Computed values

We ran RPBE on InGaNAs (Pmc2_1) (remark: doubtful: it includes the strain energy of another functional's geometry) and found that its formation energy referenced to the Pmc21 phases of In2NAs and Ga2NAs is 72 meV per atom.